Relaxed structures from a DFT study of interstitial Cu at the P core of the 90° Shockley partial in InP (F-43m)

They can include metastable forms and reference structures, such as a clean host or a free molecule. Learned potentials proposed many of the starting structures, and made any amorphous part.

The defect in the dipole's cell (CuIn288P288, charge -1), relaxed in r2SCAN:
577
Lattice="20.4103 -20.5032 0.021 22.9027 20.5032 -0.0398 0 0 16.707" pbc="T T T"
P 11.414 -10.68 0.013
P 21.132 -7.268 0.004
P 28.308 -7.263 0.004
In 8.954 -6.37 0.008
In 23.54 -6.403 0.004
In 30.71 -6.425 0.022
P 30.785 -3.869 0.02
P 37.72 -3.941 -0.01
P 8.854 -3.815 0.008
P 23.669 -3.845 0.009
In 18.924 -2.994 -0.001
In 26.073 -2.966 0.004
P 19.347 -0.461 -0.007
P 26.453 -0.422 0.004
In 8.188 0.407 0.029
P 36.89 2.944 -0.004
P 22.068 2.984 -0.007
P 29.34 2.992 0.003
In 17.377 3.893 -0.005
In 24.488 3.858 -0.005
P 31.876 6.331 0.021
P 17.445 6.435 -0.001
P 24.599 6.416 -0.007
In 34.296 7.235 -0.021
In 19.835 7.278 -0.009
In 27.019 7.267 -0.002
P 19.846 9.828 -0.009
P 27.054 9.829 -0.013
In 15.046 10.625 0.019
In 22.24 10.692 -0.019
In 29.476 10.679 -0.006
P 29.444 13.243 -0.026
In 17.404 14.019 -0.016
In 19.661 17.486 -0.033
P 3.546 -0.44 0.057
In 31.845 3.736 0.085
P 15.017 13.171 0.064
In 33.191 -3.077 0.227
In 14.538 0.592 0.196
P 33.96 -0.614 0.871
In 12.05 0.597 1.461
P 36.022 -0.641 1.748
P 12.752 -3.723 1.926
In 12.673 -6.302 2.025
P 29.997 -0.485 2.041
P 11.422 3.04 2.012
In 6.756 3.897 2.028
In 13.784 3.941 2.045
In 9.067 7.283 2.028
P 20.865 16.631 2.049
In 23.248 17.505 2.043
P 17.639 -17.505 2.082
In 20.046 -16.644 2.089
P 19.92 -14.091 2.088
P 27.084 -14.06 2.065
In 15.028 -13.27 2.091
In 22.326 -13.239 2.088
P 15.035 -10.69 2.088
P 22.29 -10.683 2.087
P 29.451 -10.679 2.077
In 31.863 -9.9 2.085
In 10.215 -9.767 2.105
In 17.463 -9.829 2.092
In 24.69 -9.818 2.088
P 31.85 -7.365 2.091
P 17.513 -7.263 2.099
P 24.723 -7.264 2.088
P 10.232 -7.18 2.095
In 19.939 -6.411 2.095
In 27.125 -6.417 2.087
P 20.082 -3.852 2.105
P 27.222 -3.86 2.084
P 5.23 -3.816 2.096
In 36.526 -3.154 2.083
In 22.504 -2.975 2.096
In 29.62 -3.031 2.094
In 7.651 -2.914 2.134
In 15.277 -2.934 2.059
P 15.895 -0.447 2.117
P 22.862 -0.429 2.1
In 4.793 0.432 2.124
In 18.268 0.417 2.11
In 25.275 0.46 2.072
In 40.928 0.457 2.06
P 4.393 2.977 2.065
P 18.505 2.972 2.082
P 25.685 3 2.089
In 35.542 3.723 2.067
In 20.897 3.848 2.087
In 28.14 3.852 2.103
P 35.504 6.319 2.06
P 21.006 6.405 2.082
P 28.231 6.414 2.092
P 13.84 6.475 2.077
In 30.676 7.231 2.112
In 16.247 7.255 2.086
In 23.406 7.278 2.081
P 16.252 9.799 2.099
P 23.44 9.838 2.073
P 30.707 9.816 2.083
In 18.642 10.652 2.083
In 25.849 10.7 2.073
P 18.601 13.202 2.078
P 25.817 13.261 2.06
In 20.984 14.077 2.065
In 28.233 14.127 2.064
P 22.902 20.054 2.053
In 34.232 -6.541 2.195
P 7.246 -0.376 2.248
P 33.028 2.877 2.225
P 34.17 -4.005 2.353
In 32.33 0.406 2.588
P 12.312 -0.421 3.85
In 37.131 0.432 3.946
P 39.607 -0.437 4.04
P 13.86 -7.187 4.148
In 11.644 -2.887 4.085
In 28.824 0.421 4.09
P 14.918 2.97 4.119
P 36.862 2.972 4.127
P 7.874 3.105 4.14
In 39.298 3.841 4.119
In 10.265 3.94 4.111
P 10.257 6.481 4.119
P 29.512 13.316 4.148
In 24.587 14.091 4.15
P 24.456 16.645 4.136
In 19.657 17.523 4.115
P 21.237 -17.517 4.177
In 23.635 -16.658 4.18
P 16.281 -14.102 4.171
P 23.512 -14.104 4.177
In 18.701 -13.246 4.174
In 25.906 -13.248 4.171
P 11.42 -10.68 4.186
P 18.68 -10.687 4.174
P 25.857 -10.697 4.175
In 28.255 -9.869 4.17
In 13.834 -9.771 4.167
In 21.094 -9.831 4.175
P 21.143 -7.273 4.176
P 28.251 -7.329 4.177
In 30.665 -6.592 4.183
In 16.31 -6.37 4.183
In 23.549 -6.402 4.175
In 9.033 -6.238 4.186
P 30.635 -4.071 4.166
P 37.727 -3.917 4.176
P 16.423 -3.807 4.194
P 23.685 -3.846 4.176
P 9.068 -3.632 4.194
In 3.954 -2.992 4.179
In 18.889 -2.972 4.189
In 26.09 -2.98 4.172
P 3.567 -0.448 4.176
P 26.427 -0.432 4.16
In 1.171 0.438 4.159
In 14.707 0.397 4.193
In 21.739 0.44 4.215
P 22.073 2.989 4.178
P 29.346 2.95 4.196
In 17.31 3.819 4.161
In 24.488 3.869 4.173
P 17.412 6.376 4.171
P 24.609 6.43 4.171
P 31.876 6.35 4.225
In 19.805 7.241 4.169
In 34.305 7.236 4.153
In 12.655 7.287 4.167
In 27.027 7.296 4.173
P 12.645 9.825 4.172
P 19.836 9.796 4.166
P 27.078 9.862 4.162
In 15.057 10.604 4.194
In 22.229 10.672 4.164
In 29.503 10.735 4.16
P 15.04 13.141 4.23
P 22.188 13.228 4.153
In 17.407 14.033 4.169
P 19.322 -0.438 4.253
In 31.844 3.767 4.305
In 32.931 -3.134 4.432
In 8.363 0.588 4.379
P 32.25 -0.645 5.073
In 10.845 0.588 5.652
P 30.201 -0.626 5.982
P 36.178 -0.507 6.063
In 40.841 0.432 6.138
In 29.595 -3.119 6.245
In 36.523 -3.056 6.238
P 11.429 3.037 6.175
In 13.819 3.856 6.223
P 13.834 6.412 6.239
P 35.56 6.406 6.239
In 9.068 7.28 6.221
P 18.608 13.188 6.245
P 25.808 13.245 6.239
In 20.983 14.09 6.234
In 28.223 14.103 6.234
P 20.853 16.649 6.207
In 23.238 17.522 6.217
P 22.871 20.073 6.188
P 17.608 -17.518 6.251
In 20.024 -16.661 6.262
P 19.907 -14.103 6.265
P 27.084 -14.064 6.274
In 15.075 -13.223 6.261
In 22.315 -13.249 6.266
P 15.056 -10.656 6.251
P 22.282 -10.691 6.266
P 29.452 -10.678 6.262
In 31.858 -9.876 6.287
In 10.218 -9.766 6.273
In 17.483 -9.816 6.262
In 24.681 -9.825 6.26
P 17.533 -7.257 6.256
P 24.713 -7.272 6.266
P 31.849 -7.337 6.297
P 10.232 -7.18 6.272
In 34.248 -6.547 6.33
In 19.958 -6.406 6.265
In 27.117 -6.442 6.269
In 12.672 -6.303 6.26
P 20.107 -3.851 6.262
P 27.197 -3.888 6.27
P 5.211 -3.848 6.259
P 12.738 -3.719 6.267
In 22.532 -2.977 6.27
In 7.62 -2.923 6.262
In 15.242 -2.916 6.304
P 7.002 -0.435 6.316
P 22.938 -0.437 6.277
In 4.638 0.427 6.301
In 18.093 0.43 6.324
In 25.346 0.461 6.272
P 4.385 2.984 6.256
P 18.476 2.973 6.261
P 25.68 3.007 6.264
In 20.881 3.842 6.26
In 35.643 3.843 6.255
In 6.758 3.89 6.257
In 28.121 3.858 6.254
P 20.997 6.401 6.261
P 28.228 6.42 6.261
In 16.234 7.227 6.26
In 23.399 7.271 6.258
In 30.658 7.276 6.283
P 16.254 9.771 6.272
P 23.435 9.829 6.254
P 30.7 9.848 6.256
In 18.642 10.638 6.254
In 25.846 10.686 6.252
P 34.21 -4.007 6.41
P 15.636 -0.378 6.422
P 33.225 2.938 6.384
In 33.89 0.456 6.694
P 10.577 -0.438 8.028
In 37.38 0.396 8.118
In 29.124 0.435 8.244
In 25.896 -13.197 8.346
In 13.845 -9.802 8.347
In 28.28 -9.811 8.346
P 13.896 -7.232 8.324
In 16.337 -6.398 8.349
P 37.718 -3.942 8.31
P 16.483 -3.845 8.346
In 11.271 -2.906 8.259
P 19.351 -0.455 8.35
P 39.767 -0.456 8.264
P 26.634 -0.428 8.28
In 21.754 0.44 8.342
P 36.883 2.93 8.319
P 7.933 2.982 8.322
P 22.068 2.988 8.349
P 29.388 2.982 8.311
P 14.997 3.105 8.337
In 39.293 3.848 8.313
In 10.292 3.895 8.276
P 10.253 6.442 8.302
P 24.599 6.421 8.35
In 12.654 7.251 8.327
In 34.309 7.252 8.332
P 12.646 9.793 8.343
P 27.055 9.827 8.344
In 22.238 10.695 8.34
P 29.444 13.244 8.333
P 22.188 13.252 8.33
In 17.405 14.016 8.325
In 24.591 14.107 8.326
P 24.463 16.662 8.309
In 19.655 17.491 8.3
P 21.22 -17.521 8.354
In 23.616 -16.657 8.359
P 16.283 -14.094 8.353
P 23.513 -14.097 8.355
In 18.703 -13.24 8.356
P 11.419 -10.667 8.366
P 18.68 -10.678 8.355
P 25.876 -10.649 8.35
In 21.095 -9.823 8.356
P 21.144 -7.263 8.358
P 28.309 -7.258 8.359
In 8.954 -6.369 8.365
In 23.555 -6.396 8.359
In 30.712 -6.426 8.378
P 30.787 -3.861 8.369
P 8.855 -3.814 8.366
P 23.705 -3.836 8.36
In 3.971 -2.978 8.354
In 18.929 -2.989 8.355
In 26.118 -2.959 8.363
P 3.541 -0.441 8.417
In 1.116 0.427 8.354
In 8.19 0.407 8.388
In 31.863 3.803 8.409
In 17.373 3.898 8.353
In 24.486 3.865 8.352
P 17.441 6.44 8.356
P 31.88 6.378 8.361
In 19.83 7.282 8.35
In 27.021 7.265 8.355
P 19.844 9.832 8.352
In 15.054 10.59 8.358
In 29.475 10.681 8.354
P 15.033 13.127 8.383
In 33.207 -3.118 8.561
In 14.533 0.595 8.555
P 33.977 -0.648 9.053
In 12.048 0.597 9.82
P 36.012 -0.652 10.004
P 12.753 -3.723 10.28
P 17.622 -17.513 10.433
In 20.031 -16.651 10.443
P 19.915 -14.096 10.442
P 27.083 -14.058 10.419
In 15.03 -13.271 10.443
In 22.321 -13.239 10.443
P 15.039 -10.691 10.44
P 22.293 -10.682 10.441
P 29.446 -10.677 10.431
In 31.851 -9.887 10.446
In 17.466 -9.828 10.445
In 24.693 -9.813 10.444
P 24.735 -7.258 10.445
In 19.947 -6.407 10.447
In 27.136 -6.402 10.447
In 12.674 -6.301 10.38
P 27.261 -3.845 10.448
In 36.525 -3.159 10.406
In 22.526 -2.97 10.442
In 15.278 -2.932 10.412
P 30.056 -0.458 10.419
P 22.933 -0.428 10.419
In 25.378 0.444 10.366
In 40.847 0.439 10.392
P 4.393 2.977 10.421
P 11.421 3.041 10.368
P 18.505 2.978 10.438
P 25.709 2.992 10.423
In 35.534 3.715 10.401
In 28.17 3.816 10.438
In 6.755 3.899 10.383
In 13.783 3.942 10.402
In 20.897 3.852 10.442
P 35.511 6.316 10.405
P 21.005 6.409 10.438
P 28.245 6.388 10.433
P 13.84 6.475 10.435
In 9.064 7.285 10.383
In 16.246 7.258 10.446
In 23.405 7.279 10.439
P 23.439 9.839 10.431
P 30.709 9.813 10.44
In 18.635 10.663 10.439
In 25.849 10.698 10.43
P 18.587 13.214 10.434
P 25.816 13.259 10.418
In 20.972 14.088 10.419
In 28.232 14.126 10.423
P 20.842 16.642 10.399
In 23.228 17.512 10.395
P 22.846 20.057 10.394
In 10.217 -9.77 10.463
P 31.838 -7.351 10.458
P 17.52 -7.261 10.451
P 10.234 -7.182 10.45
In 34.251 -6.62 10.511
P 5.228 -3.817 10.454
P 20.1 -3.847 10.453
In 29.667 -3.007 10.473
In 7.649 -2.915 10.491
P 15.897 -0.445 10.47
In 4.789 0.431 10.482
In 18.268 0.421 10.464
P 33.024 2.918 10.519
In 30.682 7.227 10.474
P 16.248 9.801 10.46
P 34.216 -4.112 10.624
P 7.242 -0.376 10.605
In 32.428 0.424 10.775
P 12.314 -0.422 12.207
In 37.003 0.382 12.317
In 11.644 -2.888 12.439
P 39.547 -0.436 12.395
P 21.231 -17.518 12.528
In 23.63 -16.656 12.533
P 16.27 -14.123 12.525
P 23.514 -14.101 12.53
In 18.69 -13.258 12.528
In 25.908 -13.237 12.525
P 11.422 -10.691 12.54
P 18.677 -10.696 12.528
P 25.87 -10.683 12.529
In 13.834 -9.775 12.519
In 21.091 -9.836 12.529
In 28.268 -9.837 12.524
P 21.142 -7.277 12.529
P 28.281 -7.293 12.536
P 13.861 -7.19 12.5
In 30.685 -6.483 12.548
In 16.311 -6.37 12.534
In 23.548 -6.402 12.529
In 9.033 -6.241 12.541
P 37.698 -3.893 12.537
P 16.428 -3.807 12.543
P 23.691 -3.848 12.526
P 9.068 -3.635 12.548
In 3.942 -2.99 12.531
In 18.895 -2.971 12.533
In 26.101 -2.979 12.533
P 3.544 -0.447 12.523
P 26.437 -0.435 12.493
In 1.139 0.433 12.498
In 14.709 0.397 12.547
In 21.774 0.433 12.534
In 28.854 0.416 12.517
P 36.824 2.943 12.475
P 14.92 2.97 12.473
P 22.086 2.984 12.522
P 7.875 3.107 12.493
In 17.31 3.825 12.518
In 39.265 3.813 12.471
In 10.264 3.943 12.466
In 24.506 3.853 12.515
P 17.41 6.383 12.531
P 24.617 6.417 12.517
P 10.257 6.485 12.473
In 19.804 7.247 12.525
In 34.31 7.22 12.505
In 12.654 7.293 12.522
In 27.038 7.277 12.517
P 12.643 9.831 12.525
P 19.83 9.803 12.521
P 27.082 9.848 12.511
In 22.224 10.677 12.518
In 29.506 10.726 12.519
P 22.177 13.234 12.506
P 29.513 13.309 12.503
In 17.389 14.056 12.524
In 24.578 14.093 12.502
P 24.443 16.648 12.486
In 19.633 17.535 12.469
P 30.717 -3.948 12.571
P 19.346 -0.439 12.59
P 29.355 2.95 12.551
P 31.885 6.325 12.58
In 15.056 10.611 12.559
P 15.03 13.146 12.597
In 33.093 -3.108 12.68
P 33.661 -0.635 12.69
In 8.364 0.59 12.732
In 31.859 3.73 12.651
Cu 31.864 -0.495 13.877
In 10.846 0.59 14.005
In 40.812 0.422 14.483
P 11.431 3.039 14.528
P 22.854 20.074 14.538
P 17.593 -17.525 14.604
In 20.011 -16.669 14.612
P 19.901 -14.11 14.618
P 27.086 -14.06 14.626
In 22.31 -13.255 14.618
In 15.069 -13.233 14.612
P 15.052 -10.665 14.603
P 22.277 -10.697 14.62
P 29.456 -10.669 14.614
In 31.858 -9.854 14.634
In 10.218 -9.775 14.625
In 17.478 -9.821 14.613
In 24.676 -9.832 14.613
P 17.528 -7.262 14.608
P 24.703 -7.282 14.622
P 31.853 -7.314 14.644
P 10.233 -7.187 14.625
In 19.952 -6.41 14.615
In 27.103 -6.448 14.625
In 12.671 -6.306 14.612
P 20.099 -3.856 14.61
P 27.178 -3.908 14.635
P 5.208 -3.848 14.607
P 12.74 -3.722 14.62
In 29.556 -3.057 14.645
In 22.523 -2.982 14.614
In 36.532 -3.027 14.635
In 7.617 -2.923 14.612
P 29.855 -0.558 14.628
P 36.341 -0.469 14.608
P 22.924 -0.443 14.619
In 4.631 0.427 14.642
In 25.33 0.453 14.605
P 4.385 2.985 14.606
P 18.483 2.97 14.609
P 25.687 2.999 14.615
In 20.889 3.834 14.605
In 35.632 3.82 14.616
In 6.757 3.893 14.608
In 13.821 3.858 14.576
In 28.13 3.855 14.614
P 13.835 6.414 14.59
P 21.002 6.396 14.609
P 28.231 6.417 14.615
P 35.556 6.388 14.599
In 16.232 7.24 14.62
In 30.669 7.249 14.643
In 9.069 7.288 14.573
In 23.405 7.263 14.604
P 16.247 9.787 14.642
P 23.436 9.824 14.601
P 30.704 9.828 14.612
In 18.637 10.649 14.608
In 25.847 10.681 14.598
P 18.595 13.199 14.599
P 25.807 13.241 14.586
In 20.972 14.096 14.588
In 28.221 14.102 14.584
P 20.836 16.654 14.561
In 23.224 17.524 14.569
In 34.249 -6.509 14.702
In 15.245 -2.918 14.654
P 6.997 -0.435 14.663
In 18.108 0.425 14.664
P 34.212 -3.972 14.784
P 15.648 -0.381 14.771
P 33.217 2.902 14.76
In 33.99 0.44 15.124
P 10.575 -0.439 16.378
In 11.272 -2.907 16.61
In 37.485 0.429 16.631
In 10.293 3.898 16.627
P 21.219 -17.522 16.702
In 23.616 -16.658 16.709
P 16.285 -14.087 16.709
P 23.513 -14.099 16.707
In 18.705 -13.238 16.709
In 25.897 -13.199 16.699
P 18.676 -10.678 16.708
P 25.876 -10.651 16.703
In 13.84 -9.81 16.699
In 21.091 -9.826 16.708
In 28.281 -9.814 16.701
P 13.892 -7.239 16.677
In 16.332 -6.403 16.701
P 16.479 -3.85 16.699
In 3.971 -2.978 16.702
P 39.845 -0.457 16.671
In 1.122 0.427 16.695
In 21.748 0.436 16.69
In 28.873 0.473 16.692
P 7.933 2.983 16.673
P 15 3.104 16.688
In 39.3 3.859 16.672
P 10.255 6.445 16.652
In 12.656 7.255 16.675
P 12.649 9.797 16.684
P 22.189 13.249 16.676
In 24.592 14.105 16.674
P 24.464 16.66 16.654
